Simulation summary

- 2H-silver aluminate(10-10) surface, t_film = 7.5 Å: HSE06 E_vac − E_VBM 5.8 eV
- Cd5Zn2S6Se [R3m], Se_i^0 center, 42 atoms/cell: HSE06 maximum displacement of a host atom from its unrelaxed position 1.965 Å
- beta-hafnium molybdate, Se_O center (3-fold site), 1 out of 32: HSE06 calculated widest DOS gap near the Fermi level EF 2.435 eV, calculated energy gap between occupied and unoccupied states 2.435 eV
- Cu4In [Imma]: HISS calculated VBM–CBM gap 0.0 eV
- K2TiBr4I2 [C2/m], (001) surface, 12.5 Å film: PET-OMat-S (machine-learned potential) surface energy γ 0.0 J m-2
- TaZnAl2 [P4/mmm], Ta_Al^0 center, 32 atoms/cell: r2SCAN+SOC N(E) within ~0.4 eV of EF 0.361 states/eV per atom
- Ta4Mo5(110) surface [I4/mmm], t_film = 20.3 Å: MS0 workfunction 4.6 eV
- ZrTi2VN4 [F222], H_i^0 center, 32 atoms/cell: PBEsol maximum displacement of a host atom from its unrelaxed position 0.310 Å
- AlInGa3P5 [Cm]: r2SCAN+D3(BJ) (remark: doubtful: it includes the strain energy of another functional's geometry) ΔE_mix vs. Imm2 In2Ga3P5 and Imm2 Al2Ga3P5 2.101 meV/atom
- FrK2NbO4(100) surface [I-42m], t_film = 16.2 Å: HSE06 surface energy γ 0.3 J m-2
- SrScAs(100) surface [I4/mmm], t_film = 8.7 Å: HSE06 N(E) within ~0.2 eV of EF 0.742 states/eV per atom
- V8Pt, (101) film, about 11 Å thick ({310} on the underlying cubic axes): vdW-DF2 calculated VBM–CBM gap 0.0 eV
- LaRuRhAs2 [I-4m2], Ru_i^0 center, 25 atoms/cell: HSE06 N(E) within ~0.4 eV of EF 0.377 states/eV per atom
- YFe2GeP(100) surface [I4mm], t_film = 7.7 Å: HSE06 net magnetic moment μ 1.0 μB per atom
- L12-ordered Au3Cu, Al_Cu center, 1 out of 8: PBEsol substitution energy E_sub -1.0 eV
- MgPt7Sb2P2 [C2/m], Bi_Sb center, 1 out of 8: r2SCAN substitution energy E_sub 0.3 eV